Computed values

adsorbed CH2 on the silicon-terminated (10-12) surface of TaSi2 already bearing 7.9 CH3 per square nanometer, simulation cell of 1.53 nm² in the surface plane; r²SCAN+rVV10//rev-vdW-DF2 (remark: the same calculation in rev-vdW-DF2 missed its lab check on clean surfaces; the surface itself rearranges; an adsorbed state may be short-lived; the layer has a lower arrangement that the search missed); formation energy ΔE_f with respect to gaseous CH4 and H2 0.73 eV; ΔE_ads relative to the clean surface (positive = weaker adsorption) 0.16 eV
N vacancy near the interface of Si3N4 deposited on the polar faces of GaN, 2.2 Å inside the a-Si3N4 layer, measured from interface 2 with the N-face (000-1) of GaN, site bonded to 3 Si atoms, with the Fermi level at the GaN VBM and the N2 molecule as the chemical-potential reference; DFT-HSE06 (remark: one site in one model; not converged with the cell's size; not checked against measurements); E_form(q = +1) -1.22 eV
an O vacancy near the interface of amorphous La2O3 on amorphous HfO2, 5.8 Å into the amorphous La2O3 from interface 2, at a site bonded to 4 La, Fermi level at the VBM of amorphous La2O3, against O2 molecules; DFT-HSE06 (remark: one site in one model; not converged with the cell's size; not checked against measurements); E_form(q = +1) 2.42 eV
O interstitial near the o-Hf0.5Zr0.5O2(100)/a-SiO2 interface, 1.6 Å into the orthorhombic Hf0.5Zr0.5O2 from interface 2, bonded to 2 Hf + 1 O + 1 Zr at charge +2, bonded to 1 Hf + 2 Zr at charge -2, Fermi level at the VBM of orthorhombic Hf0.5Zr0.5O2, against O2 molecules; DFT-HSE06 (remark: one site in one model; includes a wider rearrangement of the stack; the defect moves or rebonds away from this site; not checked against measurements); E_form(q = -1) 3.81 eV; E_form(q = -2) 5.23 eV
O monovacancy near the interface of SnO(001) capped with amorphous Al2O3, interface 2, 0.8 Å into a-Al2O3, site CN = 2 (Al), ε_F at VBM of SnO, μ set by the O2 molecule; r²SCAN+rVV10 (remark: one site in one model; includes a wider rearrangement of the stack; not converged with the cell's size; a lower structure may be missing; not checked against measurements); E_form(q = +2) 6.59 eV
CH3CH2CHC adsorbate on Rh(100); RPBE//rev-vdW-DF2 (remark: the same calculation in rev-vdW-DF2 missed its lab check); formation energy ΔE_f with respect to gaseous CH4 and H2 3.73 eV
amorphous gallium zinc oxide (1:1 Ga:Zn) with one O replaced by N, average of 6 sites where the defect anion has 2 Ga and 1 Zn neighbors, Fermi level at the CBM, relative to ½N2 and ½O2; DFT-HSE06 (remark: a learned potential made the glass; not checked against measurements, and a related check on crystals missed; a single hole may be bound too weakly); E_form, charge state 0 4.48 eV
Ni(CH3N(CH3)CH2C(CH3)O)(dmap) adsorbed on Al/Ni-terminated NiAl(110) precovered with 4.9 Al(CH3) per nm², 1.64 nm² cell, dmap: 1-dimethylamino-2-propoxide; optB88-vdW//rev-vdW-DF2 (remark: the same calculation in rev-vdW-DF2 missed its lab check on clean surfaces; close to its periodic image, so may depend on the cell's size); ΔE_form, energy zero set by solid Ni and CH4, H2O, NH3 and H2 gases 8.83 eV; ΔE_ads relative to the clean surface (positive = weaker adsorption) 1.77 eV
near-interfacial V_O in an amorphous La2O3/SiO2 bilayer, both layers amorphous, 0.3 Å from interface 1 in a-SiO2, coordinated by 2 La and 1 Si, E_F at the a-La2O3 VBM, chemical potential referenced to O2 molecules; DFT-r2SCAN (remark: one site in one model; not checked against measurements); E_form(q = +1) 4.30 eV; E_form(q = 0) 5.90 eV
Ir(CH2CHCH) adsorbed on Al/Ir-terminated IrAl(110) precovered with 5.9 Al(CH3) per nm², 1.02 nm² cell; r²SCAN+rVV10//rev-vdW-DF2 (remark: the same calculation in rev-vdW-DF2 missed its lab check on clean surfaces; the layer rearranges into a higher form than its reference, and a lower one may exist; an adsorbed state may be short-lived); energy of formation from Ir(s), CH4(g) and H2(g) 3.08 eV; ΔE_ads relative to the clean surface (positive = weaker adsorption) -0.77 eV
an O vacancy holding one H in amorphous In-Sn oxide (In:Sn = 9:1), mean over sites, Fermi level at the conduction band minimum, against ½O2 and ½H2; DFT-r2SCAN (remark: a learned potential made the glass; not checked against measurements; some of its traps are shallow in r2SCAN, and may ionise in a larger cell); E_form, charge state +1 2.46 eV
O vacancy near the Si(110)/nitrided SiO2 interface, a-SiO2, 0.6 Å from interface 1, 2-Si-bonded site, E_F at Si VBM, chemical potential from the O2 molecule; DFT-r2SCAN (remark: one site in one model; not checked against measurements); E_form(q = 0) 4.39 eV
a Ga vacancy near the interface of pseudomorphic Al0.5Ga0.5N on GaN(0001), 3.6 Å into the GaN from interface 1, the Ga face, (0001), of GaN against Al0.5Ga0.5N, at a site bonded to 4 N, Fermi level at the VBM of GaN, against α-Ga; DFT-r2SCAN (remark: one site in one model; the defect moves or rebonds away from this site; not checked against measurements); E_form(q = +3) 7.09 eV; E_form(q = +2) 7.45 eV
cyclo[CH(SiCl2)CHCHCHCH] adsorbed on Si/Ti-terminated C54-TiSi2(131) (axes a < b < c); optB88-vdW//rev-vdW-DF2 (remark: the same calculation in rev-vdW-DF2 missed its lab check; some starts fell apart, so it may be short-lived); formation energy relative to HCl(g), SiH4(g), CH4(g) and H2(g) 1.47 eV
an interstitial O2 molecule in amorphous In-Ga-Zn oxide (In:Ga:Zn = 2:1:3), at a site beside a void where it rests at charge 0 as a triplet O2 molecule, with O bonded to no metal, and O bonded to Zn at 2.39 Å, Fermi level at the conduction band minimum, against O2 gas; HISS (remark: a learned potential made the glass; not checked against measurements, and a related check on crystals missed; without dispersion; one site in one model); E_form, charge state -2 -0.90 eV
hydrogen interstitial (H_i) in a-Al-Sn-Zn-O with Al:Sn:Zn = 1:2:4, averaged over sites, E_F = CBM, ½H2 reference; DD-PBE0 (remark: a learned potential made the glass; not checked against measurements; some of its traps are shallow in r2SCAN, and may ionise in a larger cell); E_form, charge state -1 -0.44 eV
V_O in a-In-Sb-O (In:Sb = 5:1), averaged over sites, E_F = CBM, ½O2 reference; DFT-HSE06 (remark: a learned potential made the glass; not checked against measurements; some of its traps are shallow in r2SCAN, and may ionise in a larger cell; at some sites another trap is over 1 eV lower); E_form, charge state 0 3.05 eV
vacancy on the Ga site near the interface of Si3N4 on both polar surfaces of Al0.25Ga0.75N, 5.8 Å into the Al0.25Ga0.75N from interface 1, the metal face, (0001), of Al0.25Ga0.75N against Si3N4, at a site bonded to 4 N, Fermi level at the VBM of Al0.25Ga0.75N, against α-Ga; DFT-r2SCAN (remark: one site in one model; the defect moves or rebonds away from this site; not checked against measurements); E_form(q = +3) 6.08 eV; E_form(q = +2) 6.69 eV
oxygen vacancy near the HfO2/GaAs(110) interface, 0.0 Å into the GaAs from interface 1, the upper (110) face of GaAs against HfO2, at a site bonded to 1 Ga + 1 Hf, Fermi level at the VBM of GaAs, against O2 molecules; HISS (remark: one site in one model; not checked against measurements); E_form(q = +2) 4.11 eV; E_form(q = +1) 4.30 eV; E_form(q = 0) 4.33 eV; E_form(q = -1) 5.77 eV; E_form(q = -2) 7.21 eV
C2H5 adsorbed on Ru(0001) already carrying 9.8 O adatoms per square nanometre, simulation cell of 1.02 nm² in the surface plane; RPBE//rev-vdW-DF2 (remark: the same calculation in rev-vdW-DF2 missed its lab check on clean surfaces; the layer rearranges into a higher form than its reference, and a lower one may exist); formation energy ΔE_f with respect to gaseous CH4 and H2 2.27 eV; ΔE_ads relative to the clean surface (positive = weaker adsorption) 0.63 eV
Co(CH3CH(CH2)NC(CH3)NCH(CH3)CH3) adsorbed on Co/Si-terminated CoSi(100) precovered with 15.4 Si per nm², simulation cell of 1.56 nm² in the surface plane; RPBE//rev-vdW-DF2 (remark: the same calculation in rev-vdW-DF2 missed its lab check on clean surfaces; the surface itself rearranges; the layer rearranges into a higher form than its reference, and a lower one may exist; the layer is metastable); formation energy w.r.t. Co(s) + CH4(g) + NH3(g) + H2(g) 7.68 eV
SiH2I adsorbed on the Si-terminated NbSi2(10-12) surface pre-covered by 16.3 F nm⁻², simulation cell of 1.53 nm² in the surface plane; RPBE//rev-vdW-DF2 (remark: the same calculation in rev-vdW-DF2 missed its lab check on clean surfaces; the surface itself rearranges; the layer rearranges into a higher form than its reference, and a lower one may exist; an adsorbed state may be short-lived; the layer has a lower arrangement that the search missed; may include a further rebuilding of the surface); formation energy relative to SiH4(g), HI(g) and H2(g) 0.64 eV
Ir(CH2CHCHCH2)Cp adsorbed on Ir(111) precovered with 5.6 CO per nm², simulation cell of 1.61 nm² in the surface plane; r²SCAN+rVV10//rev-vdW-DF2 (remark: the same calculation in rev-vdW-DF2 missed its lab check on clean surfaces); formation energy (against Ir(CH2CHCHCH2)Cp(g)) -1.30 eV; ΔE_ads relative to the clean surface (positive = weaker adsorption) 0.04 eV
a Si vacancy near the interface of SiO2 on Si0.75Ge0.25(001) strained to Si, 2.2 Å into the Si0.75Ge0.25 from interface 1, at a site bonded to 1 Ge + 3 Si, Fermi level at the VBM of Si0.75Ge0.25, against Si; DFT-HSE06 (remark: one site in one model; includes a wider rearrangement of the stack; the carrier is trapped on other atoms nearby; its rebonding leaves an atom further out short of a bond; not converged with the cell's size; not checked against measurements); E_form(q = -1) 2.69 eV